zinc-blende GaAs (F-43m), Bi on Ga's site; r2SCAN with HSE06 band edges (remark: further charges may be stable); N$_{unpaired}$ (q = +2) 0.00; N$_{unpaired}$ (q = +1) 1; N$_{unpaired}$ (q = 0) 0.00
Ga(SO$_{4}$)F (11$\bar{1}$) (C2/c, no. 15), O termination above S, O and 2 O, from the bulk band edges; r2SCAN meta-GGA; CBM depth below vacuum 5.60 eV
Ag$_{2}$In$_{2}$Te$_{3}$S (110) (C2, no. 5), Ag termination above Te, from the bulk band edges; r2SCAN+rVV10; ionization energy 5.30 eV
CuAu$_{3}$Te$_{2}$ (0001) (R$\bar{3}$m, no. 166), a half layer of Cu termination above Te, from the bulk band edges; r2SCAN+rVV10; ionization energy 5.02 eV
monoclinic hafnium(IV) oxide (P2$_{1}$/c, no. 14), magnesium–lanthanum defect pair ($\mathrm{Mg_{Hf}}$–$\mathrm{La_{Hf}}$); r2SCAN meta-GGA (remark: the host may rearrange around La_Hf–Mg_Hf(0)); binding energy for ($\mathrm{La_{Hf}}$-$\mathrm{Mg_{Hf}}$)$^{0}$ from $\mathrm{La_{Hf}}^{0}$ + $\mathrm{Mg_{Hf}}^{0}$ (positive if bound) 1.13 eV
h-BN (P63/mmc), B on N's site next to interstitial H; r2SCAN meta-GGA (remark: B_N–H_i(-3) may not be converged; at or just beyond a band edge in HSE06); (3-/1-) CTL above the VBM 5.16 eV
Ni$_{2}$VAl (111) (Fm$\bar{3}$m, no. 225), Ni termination above Al; r2SCAN meta-GGA; work function Φ 3.89 eV
BaSrTeSe (10$\bar{1}$1) (R3m, no. 160), a half layer of Te termination above Ba, from the bulk band edges; r2SCAN+rVV10; ionization energy 4.96 eV
NdSeF (P4/nmm), (001) surface, ending in Se over Nd, from the bulk band edges; HSE06 hybrid DFT (remark: 4f levels left out); ionization energy 6.63 eV
Cu$_{0.375}$Ag$_{0.625}$AlS$_{2}$ (I$\bar{4}$2d, no. 122), configurationally random alloy; HSE06 hybrid DFT; computed electronic band gap 2.98 eV
Ag$_{2}$Ga$_{2}$Te$_{3}$Se (C2, no. 5), tellurium monovacancy ($\mathrm{V_{Te}}$), site 2a at 0 0.71 0, in the growth that favours it most; r2SCAN+rVV10 with HSE06 band edges (remark: further charges may be stable); defect formation energy at mid-gap 2.23 eV
Mg3HgS4 (P-43m), interstitial Mg; r2SCAN with HSE06 band edges; N$_{unpaired}$ (q = +2) 0.00; N$_{unpaired}$ (q = +1) 1; N$_{unpaired}$ (q = 0) 0.00